Computed values

Formula & Symmetry & Method & Lowest zone-center optical phonon frequency (negative if imaginary) [cm⁻¹] \\
\hline
Hg$_{2}$Be$_{4}$SeTe$_{5}$ & P3m1, trigonal & r²SCAN & 10.61 \\
YPo & P6$_{3}$/mmc, hexagonal & PET-MAD-S 1.6 (machine-learned potential) & 75.47 \\